With HSE, we obtain for Ga-site Pt (Pt_Ga) in wurtzite gallium mononitride (charge -1, spin 1, about C3v symmetry, nucleus: Ga with 4 N at 1.91 to 1.97 Å, 3.18 Å from the atom with the most spin, mean of 6 alike) (remark: the isotropic part lacks core polarization) an isotropic hyperfine parameter a(⁶⁹Ga) of -13.3 MHz and an axial hyperfine coupling constant b of ⁶⁹Ga (with A∥ = a + 2b) of 0.85 MHz.
With harmonic transition-state theory on optB88-vdW//rev-vdW-DF2, we obtain for the elementary step SiHCl3* → SiHCl2* + Cl* on the Si termination of tetragonal MoSi2(112) at 14.5 nm⁻² F precoverage (1.24 nm² surface supercell) (remark: the same calculation in rev-vdW-DF2 missed its lab check on clean surfaces' barriers; the layer has a lower arrangement that the search missed; the surface itself rearranges; the layer rearranges into a higher form than its reference, and a lower one may exist; may include a further rebuilding of the surface) a log₁₀ of the reaction probability per gas-surface collision at 300 °C, without blocking by the layer of -27.0.
With r²SCAN-D4//ωB97X-D3(BJ), we obtain for the gas-phase ligand exchange MgCp2 + AlCl3 → MgCpCl + AlCpCl2 (remark: not checked against measurements) a ΔrH(298 K) of 10.1 kJ/mol.
Calculations on gaseous Ta(NtBu)F2 (name: (tert-butylimido)difluorotantalum) with G0W0@ωB97X-D3(BJ)//ωB97X-D3(BJ) (remark: not checked against measurements) yield a BE of occupied level 19 (levels counted from the highest, degeneracies grouped) of 26.7 eV, a BE of occupied level 20 (levels counted from the highest, degeneracies grouped) of 35.5 eV and a BE of occupied level 21 (levels counted from the highest, degeneracies grouped) of 36.2 eV.
With r²SCAN, we obtain for Ti-site Ag (Ag_Ti) in rutile titanium(IV) oxide (space group P4_2/mnm) (charge -3, atom: Ti with 6 O at 1.85 to 2.02 Å, 2.9 Å from the defect) a QTAIM atomic charge of Ti in the ground state of 2.31 e and a Δq_Bader(Ti) relative to the pristine bulk of -0.03 e.
With HSE, we obtain for Zr on Al's site next to interstitial H in wurtzite AlN (space group P63mc) (charge -1, spin 1/2, about Cs symmetry, nucleus: Zr with 1 H at 1.85 Å and 5 N at 2.09 to 2.81 Å, part of the defect and with the most spin) (remark: not checked against measurements) a quadrupolar coupling constant of ⁹¹Zr of 63.2 MHz and an asymmetry parameter of the electric-field-gradient (EFG) tensor of 0.55.
Calculations on dissociation of HF* into F* and H* on the Al-terminated ZrAl3(110) surface of the D0₂₃ phase with r²SCAN+rVV10//rev-vdW-DF2 (remark: the same calculation in rev-vdW-DF2 missed its lab check) yield a forward barrier Ea,fwd, referenced to the adsorbed reactant of 0.10 eV and an apparent activation barrier, referenced to the gas-phase reactant of -0.22 eV.
Calculations on the etch step (*Si)2(*SiF)SiF + Cl2(g) → (*Si)2SiClF + *SiClF (Cl2 breaking the Si-Si dimer bond) on Si(100)-2×1 with the dangling bond of every dimer atom saturated by one F (1.18 nm² supercell) with RPBE//r²SCAN+rVV10 (remark: not checked against measurements) yield an initial-state adsorption energy Ead (negative for binding) of 0.18 eV.
With r²SCAN on HSE06 geometries, we obtain for the Nb–F complex (Nb_Hf–F_i) in monoclinic hafnium(IV) oxide (space group P2_1/c) (charge -2, spin 1, about C1 symmetry, nucleus: O with 3 Hf at 2.14 to 2.25 Å and 1 Nb at 2.19 Å, 2.19 Å from the atom with the most spin) (remark: in a test radical the isotropic part was over 25% off the all-electron value) an isotropic ¹⁷O hyperfine constant A_iso of -2.11 MHz and a ¹⁷O dipolar hyperfine coupling T (A∥ = a_iso + 2T) of 1.86 MHz.
With r²SCAN+rVV10, we obtain for the etch step (*Cl)(*O)(*OH)2AlCl2 → the surface without it + AlCl3(g) (AlCl3 leaving; once the site has reacted with 3 HCl) on bare amorphous Al2O3 (at the Al that starts bonded to O at 1.87, O at 1.94, O at 1.99, Cl at 2.25, Cl at 2.35 and Cl at 2.43 Å, whose 1.94 Å bond breaks, whose 1.87 Å bond breaks, whose 1.99 Å bond breaks, 1.11 nm² cell) (remark: one patch of a glass that a learned potential made) a ΔE_ZPE to the separated products of -0.07 eV.
With optB86b-vdW on r²SCAN geometries, we obtain for Ca diffusion by exchange with a vacancy in niobium(III) nitride (NbN) (space group P-6m2) (occupying the Nb lattice site, associated with a missing Nb atom) (remark: the same calculation in r2SCAN missed its lab check; a structure wasn't relaxed in its final electronic state) an activation energy of diffusion at a fixed vacancy concentration of 2.36 eV.
With r²SCAN+rVV10, we obtain for a top In atom (originally bonded to 3 O and 3 F) carrying 1 dmae (the surface has 1 F fewer; dmae = 2-dimethylaminoethoxide) on fluorinated bixbyite In2O3(111), with 3.4 F per nm² (1.78 nm² cell) an atomic charge of In from Bader analysis of 1.99 e, a sum of the Bader charges of the ligands of -0.52 e, a Δz(In), outward positive of -0.08 Å, a minimum In-surface bond length of 2.10 Å and a remaining back-bond count of the In atom to the surface of 5.